Calculated properties

With DFT (PBE), we obtain for Zn2Hg2S2TeSe (Pm) (-0.5% biaxial strain in the (001) plane) a theoretical band gap Eg of 0.00 eV.